DFT results

| Crystal | Space group | System | Method | Result |
|---|---|---|---|---|
| tetragonal ordered In0.5Al0.5P | P-4m2, tetragonal | nickel-on-aluminum substitution | DD-RSH-CAM | minimum Ni–P interatomic distance in charge state 0 2.41 Å; Ni displacement from the ideal lattice site, charge state 0 0.09 Å; minimum Ni–P interatomic distance in charge state -1 2.41 Å; Ni displacement from the ideal lattice site, charge state -1 0.11 Å |
| cubic ordered Ga0.25Al0.75P | P-43m, cubic | nickel at an interstitial site, ordered phase of the alloy | r2SCAN | minimum Ni–P interatomic distance in charge state +2 2.33 Å; minimum Ni–P interatomic distance in charge state +1 2.34 Å |